Nb2BeB [No. 38] / r2SCAN / intensity reflection coefficient at 450 nm: 47 % / intensity reflection coefficient at 550 nm: 50 % / intensity reflection coefficient at 633 nm: 51 % / intensity reflection coefficient at 650 nm: 52 %
Ti3Ni [No. 63] / r2SCAN / intensity reflection coefficient at 450 nm: 55 % / intensity reflection coefficient at 550 nm: 52 % / intensity reflection coefficient at 633 nm: 56 % / intensity reflection coefficient at 650 nm: 57 %
TbPt2Sn [No. 194] / r2SCAN / intensity reflection coefficient at 450 nm: 34 % / intensity reflection coefficient at 550 nm: 40 % / intensity reflection coefficient at 633 nm: 52 % / intensity reflection coefficient at 650 nm: 53 %
LaCuGa2 [No. 65] / r2SCAN / intensity reflection coefficient at 450 nm: 48 % / intensity reflection coefficient at 550 nm: 50 % / intensity reflection coefficient at 633 nm: 50 % / intensity reflection coefficient at 650 nm: 51 %
Ca2MgAg3Zn4 [P-4m2] / r2SCAN / intensity reflection coefficient at 450 nm: 72 % / intensity reflection coefficient at 550 nm: 83 % / intensity reflection coefficient at 633 nm: 84 % / intensity reflection coefficient at 650 nm: 85 %
LaMgIr2Ge2 [P-3m1] / r2SCAN / intensity reflection coefficient at 450 nm: 46 % / intensity reflection coefficient at 550 nm: 48 % / intensity reflection coefficient at 633 nm: 53 % / intensity reflection coefficient at 650 nm: 53 %
CaMg2In [No. 216] / r2SCAN / intensity reflection coefficient at 450 nm: 70 % / intensity reflection coefficient at 550 nm: 70 % / intensity reflection coefficient at 633 nm: 67 % / intensity reflection coefficient at 650 nm: 67 %
HfMn2Ge2 [I4/mmm] / r2SCAN / intensity reflection coefficient at 450 nm: 45 % / intensity reflection coefficient at 550 nm: 49 % / intensity reflection coefficient at 633 nm: 50 % / intensity reflection coefficient at 650 nm: 50 %